Calculated properties

When Rb2NaRhCl6 (P-3m1) is calculated with PET-OMAD-S (machine-learned potential), the volume is 28.0 Å³ per atom.